| formula | space group | method | magnetization M [μ_B/atom] |
|---|---|---|---|
| hexagonal lithium fluoride | P6₃/mmc | DFT-r2SCAN | 0.00 |